DFT results

When DyCo2B2 in I4/mmm is calculated with r²SCAN, the root-mean-square displacement of Dy along one axis at 0 K is 0.031 Å, the root-mean-square displacement of Co along one axis at 0 K is 0.035 Å and the root-mean-square displacement of B along one axis at 0 K is 0.058 Å. We ran r²SCAN+rVV10 on trigonal BaCa2Se3 in P-3m1 and found that its root-mean-square displacement of Ba along one axis at 0 K is 0.039 Å, its root-mean-square displacement of Ca along one axis at 0 K is 0.053 Å and its root-mean-square displacement of Se along one axis at 0 K is 0.044 Å. We ran r²SCAN on cubic Bi13O20 in I23 and found that its root-mean-square displacement of Bi along one axis at 0 K is 0.034 Å and its root-mean-square displacement of O along one axis at 0 K is 0.065 Å. We ran r²SCAN on orthorhombic ScB2C2 in Pbam and found that its root-mean-square displacement of Sc along one axis at 0 K is 0.041 Å, its root-mean-square displacement of B along one axis at 0 K is 0.051 Å and its root-mean-square displacement of C along one axis at 0 K is 0.050 Å. We ran r²SCAN on monoclinic Ba2Mg3F10 in C2/m and found that its root-mean-square displacement of Ba along one axis at 0 K is 0.038 Å, its root-mean-square displacement of Mg along one axis at 0 K is 0.050 Å and its root-mean-square displacement of F along one axis at 0 K is 0.064 Å. We ran r²SCAN+rVV10 on orthorhombic CsTmCdTe3 in Cmcm and found that its root-mean-square displacement of Cs along one axis at 0 K is 0.051 Å, its root-mean-square displacement of Tm along one axis at 0 K is 0.038 Å, its root-mean-square displacement of Cd along one axis at 0 K is 0.046 Å and its root-mean-square displacement of Te along one axis at 0 K is 0.041 Å. We ran r²SCAN on Co2MnS4 in Fd-3m and found that its root-mean-square displacement of Co along one axis at 0 K is 0.037 Å, its root-mean-square displacement of Mn along one axis at 0 K is 0.044 Å and its root-mean-square displacement of S along one axis at 0 K is 0.046 Å. We ran r²SCAN on tetragonal Sr2AgCuO4 in P4/mmm and found that its root-mean-square displacement of Ag along one axis at 0 K is 0.038 Å, its root-mean-square displacement of Sr along one axis at 0 K is 0.039 Å, its root-mean-square displacement of Cu along one axis at 0 K is 0.038 Å and its root-mean-square displacement of O along one axis at 0 K is 0.062 Å. We ran r²SCAN on hexagonal La2Zn6Ge3 in P-62m and found that its root-mean-square displacement of La along one axis at 0 K is 0.034 Å, its root-mean-square displacement of Zn along one axis at 0 K is 0.049 Å and its root-mean-square displacement of Ge along one axis at 0 K is 0.041 Å. When monoclinic BaPd(SO4)2 in C2/m is calculated with r²SCAN, the root-mean-square displacement of Ba along one axis at 0 K is 0.042 Å, the root-mean-square displacement of Pd along one axis at 0 K is 0.038 Å, the root-mean-square displacement of S along one axis at 0 K is 0.046 Å and the root-mean-square displacement of O along one axis at 0 K is 0.068 Å. When beta-Nb2C in P-31m is calculated with r²SCAN, the root-mean-square displacement of Nb along one axis at 0 K is 0.032 Å and the root-mean-square displacement of C along one axis at 0 K is 0.051 Å. When rhombohedral Sr6ScCr(BO3)6 in R-3 is calculated with r²SCAN+U, the root-mean-square displacement of Sr along one axis at 0 K is 0.040 Å, the root-mean-square displacement of Sc along one axis at 0 K is 0.041 Å, the root-mean-square displacement of Cr along one axis at 0 K is 0.036 Å, the root-mean-square displacement of B along one axis at 0 K is 0.052 Å and the root-mean-square displacement of O along one axis at 0 K is 0.057 Å. When rhombohedral CaY2ZrO6 in R3 is calculated with r²SCAN, the root-mean-square displacement of Ca along one axis at 0 K is 0.045 Å, the root-mean-square displacement of Y along one axis at 0 K is 0.035 Å, the root-mean-square displacement of Zr along one axis at 0 K is 0.033 Å and the root-mean-square displacement of O along one axis at 0 K is 0.056 Å. We ran r²SCAN on SmMnSbO in P4/nmm and found that its root-mean-square displacement of Sm along one axis at 0 K is 0.034 Å, its root-mean-square displacement of Mn along one axis at 0 K is 0.047 Å, its root-mean-square displacement of Sb along one axis at 0 K is 0.039 Å and its root-mean-square displacement of O along one axis at 0 K is 0.055 Å. We ran r²SCAN on BaCu(CO3)F2 in Pbcm and found that its root-mean-square displacement of Ba along one axis at 0 K is 0.039 Å, its root-mean-square displacement of Cu along one axis at 0 K is 0.043 Å, its root-mean-square displacement of C along one axis at 0 K is 0.051 Å, its root-mean-square displacement of O along one axis at 0 K is 0.060 Å and its root-mean-square displacement of F along one axis at 0 K is 0.069 Å. We ran r²SCAN on Y3WO6(BO3) in P63 and found that its root-mean-square displacement of Y along one axis at 0 K is 0.036 Å, its root-mean-square displacement of W along one axis at 0 K is 0.027 Å, its root-mean-square displacement of B along one axis at 0 K is 0.051 Å and its root-mean-square displacement of O along one axis at 0 K is 0.056 Å. We ran r²SCAN on orthorhombic RbOH·H2O in Cmc2_1 and found that its root-mean-square displacement of Rb along one axis at 0 K is 0.055 Å, its root-mean-square displacement of O along one axis at 0 K is 0.082 Å and its root-mean-square displacement of H along one axis at 0 K is 0.134 Å. We ran r²SCAN+U on LaCr(PO4)2 in P-3 and found that its root-mean-square displacement of La along one axis at 0 K is 0.039 Å, its root-mean-square displacement of Cr along one axis at 0 K is 0.036 Å, its root-mean-square displacement of P along one axis at 0 K is 0.039 Å and its root-mean-square displacement of O along one axis at 0 K is 0.058 Å. We ran r²SCAN on tetragonal La4Cu4O4Se3S in P4mm and found that its root-mean-square displacement of La along one axis at 0 K is 0.033 Å, its root-mean-square displacement of Cu along one axis at 0 K is 0.058 Å, its root-mean-square displacement of O along one axis at 0 K is 0.056 Å, its root-mean-square displacement of Se along one axis at 0 K is 0.043 Å and its root-mean-square displacement of S along one axis at 0 K is 0.053 Å. When CaBe2As2 in P-3m1 is calculated with r²SCAN, the root-mean-square displacement of Ca along one axis at 0 K is 0.050 Å, the root-mean-square displacement of Be along one axis at 0 K is 0.072 Å and the root-mean-square displacement of As along one axis at 0 K is 0.039 Å. When tetragonal NbSiO4 in I4_1/amd is calculated with r²SCAN, the root-mean-square displacement of Nb along one axis at 0 K is 0.029 Å, the root-mean-square displacement of Si along one axis at 0 K is 0.038 Å and the root-mean-square displacement of O along one axis at 0 K is 0.054 Å. We ran r²SCAN on B20 FeGe and found that its root-mean-square displacement of Fe along one axis at 0 K is 0.042 Å and its root-mean-square displacement of Ge along one axis at 0 K is 0.040 Å. When CaSF in Cmce is calculated with r²SCAN, the root-mean-square displacement of Ca along one axis at 0 K is 0.050 Å, the root-mean-square displacement of S along one axis at 0 K is 0.054 Å and the root-mean-square displacement of F along one axis at 0 K is 0.064 Å. We ran r²SCAN+U on tetragonal GaCrSbO6 in P4_2nm and found that its root-mean-square displacement of Ga along one axis at 0 K is 0.036 Å, its root-mean-square displacement of Cr along one axis at 0 K is 0.035 Å, its root-mean-square displacement of Sb along one axis at 0 K is 0.028 Å and its root-mean-square displacement of O along one axis at 0 K is 0.052 Å.